Computed values

* GaN<sub>3</sub>ScY (P3m1): r2SCANh calculated smallest direct gap 2.912 eV
* C<sub>2</sub>SiTi (P3m1), using the HfSiC<sub>2</sub> cell parameters: DFT-HSE06 calculated smallest direct gap 1.752 eV
* CdTe<sub>2</sub>Zn (P3m1): HSE06@PBE calculated smallest direct gap 1.533 eV
* HfO<sub>7</sub>Sr<sub>3</sub>Zr (I4mm): mBJ calculated smallest direct gap 4.625 eV